Simulation summary

Q: What does HSE give for CuSi₂P₃ [Imm2]?
A: The theoretical band gap is 0.3 eV.

Q: What does HISS give for SrGeCl₆ [Fm3̄m]?
A: The theoretical band gap is 3.8 eV.

Task: estimate the HSE result for ordered Sn₀.₈Ge₀.₂ [I4/m].
Answer: theoretical band gap 0.0 eV

Task: estimate the CAM-B3LYP result for the potassium calcium tantalum oxide KCa₂TaO₅ [Immm].
Answer: theoretical band gap 8.0 eV

Task: estimate the AM05 result for the tungsten molybdenum nitride W₅MoN₆ [P3m1].
Answer: theoretical band gap 0.0 eV

Task: estimate the DD-r²SCANH result for NaB₂NbO₆ [R3̄].
Answer: theoretical band gap 6.3 eV

Q: What does HSE give for SrAgZn2Sn [Imm2]?
A: The theoretical band gap is 0.0 eV.

Q: What does GGA-PBEsol give for Zr₃Mo intermetallic [Imma]?
A: The theoretical band gap is 0.0 eV.

Q: What does LDA give for Ga₃Al₂BAs₆ [P3m1] (+1.6% biaxial strain in the (0001) plane, other dimensions held) (remark: doubtful: the gap is so narrow that the bands may be crossed or inverted)?
A: The theoretical band gap is 0.1 eV.

Q: What does GGA-PBEsol give for the magnesium cadmium sulfide MgCd₂S₃ [P3m1] (-3% biaxial strain in the (0001) plane, other dimensions held)?
A: The theoretical band gap is 1.5 eV.

Task: estimate the WC result for the silver bismuth fluoride AgBiF₄ [I4₁/amd] (+2.4% biaxial strain in the (001) plane, other dimensions held).
Answer: theoretical band gap 3.1 eV

Q: What does AM05+U give for orthorhombic barium titanate?
A: The theoretical band gap is 2.7 eV.
As measured, BaTiO3 (P4mm) has a band gap of 3.3 eV (n-type).

Q: What does HSE give for Zr₄Rh₄AsP₃ [P4̄3m]?
A: The theoretical band gap is 1.8 eV.

Q: What does HSEsol+SOC give for the tungsten rhodium carbide W₂RhC [P6₃/mmc]?
A: The theoretical band gap is 0.0 eV.

Q: What does DD-r²SCANH give for normal spinel magnesium orthostannate?
A: The theoretical band gap is 5.0 eV.

Task: estimate the GGA-PBEsol result for Ti₃Ag₂NiGaAl₂ [Amm2].
Answer: theoretical band gap 0.0 eV

Q: What does v2-sregTM give for MgZn3Se3Te [P3m1]?
A: The theoretical band gap is 0.9 eV.

Task: estimate the LDA result for Ti₄AuSiC₂ [P6̄m2].
Answer: theoretical band gap 0.0 eV

Task: estimate the optB86b-vdW result for Ti₂NbV₂Fe intermetallic [C2/m].
Answer: theoretical band gap 0.0 eV

Task: estimate the HSE06+D3(BJ) result for Pt3SSe3Te2 [P3m1] (remark: doubtful: it relaxed to a cell whose proportions differ from the given one's by over 8%).
Answer: theoretical band gap 0.0 eV

Q: What does CAM-B3LYP give for LaFeF6 [Fm-3m]?
A: The theoretical band gap is 8.5 eV.

Q: What does HSE give for the lanthanum molybdenum nitride LaMoN₃ [Ama2]?
A: The theoretical band gap is 1.9 eV.

Task: estimate the WC result for Na2CdSnS4 [I-4].
Answer: theoretical band gap 1.9 eV

Task: estimate the PBEsol+SOC result for MgMnP [P4/nmm].
Answer: theoretical band gap 0.0 eV